DFT results

With mBEEF, we obtain for Nb substituting for Se in Li4SeO5 (C2/c) (1 in 4) a net μ<sub>spin</sub> per cell of 1 Bohr magnetons and a largest local spin magnetic moment μ<sub>spin</sub> of 0.124 Bohr magnetons.

Calculations on a neutral Zn-on-Bi antisite in CuZnBi (F-43m) (24-atom cell) with r2SCAN meta-GGA yield an average outward displacement of the defect's nearest neighbors of -0.127 Å and a largest host-atom relaxation distance of 0.202 Å.

With DFT (PBEsol), we obtain for the Nb<sub>Mo</sub> defect in MoCu (P4/mmm) (1 in 16) a density of states N(E) averaged over approximately E<sub>F</sub> ± 0.4 eV of 0.682 states/eV per atom.

Calculations on the (010) surface plane of Cd<sub>4</sub>HgS<sub>4</sub>Te (Cm) (8.4 Å film) with DFT (PBEsol) yield an E<sub>vac</sub> − E<sub>CBM</sub> of 4.29 eV.